Simulation summary

According to DFT (LDA), HgIn2PbCl4 (C2/m) has a volume of 26.4 Å³/atom.